First-principles data

Crystal, Case, Theory, Remark, "Film thickness from the topmost atom of the uncoated substrate to the topmost atom of the monolayer, ignoring hydrogen [Å]"
pristine Ir(111), "ordered monolayer of the phosphonic acid C11H26NO3P (R-PO(OH)2 → RPO3H* + ½ H2, R = 11-aminoundecyl), 3.93 molecules per square nanometre, with 1 in the computational cell", rev-vdW-DF2, this kind of calculation missed its lab check, 13.3